[RS-DDH] YClBr₂ (space group C2/m): calculated widest gap near the Fermi level = 6.343 eV, calculated gap between filled and empty levels = 6.343 eV
[LDA+U] Cu₂O₃ (space group Fdd2), (010) slab, 14.9 Å thick layer: ionization energy = 7.25 eV
[v2-sregTM] SnCoSc₂O₆ (space group R3), neutral antisite scandium on the cobalt sublattice, 40-site supercell: net spin moment of the cell = 7.996 μB, largest spin moment on one atom = 2.426 μB
[PBEsol] Cr₅Mo₄ (space group I4/mmm): volume = 13.1 Å³ per atom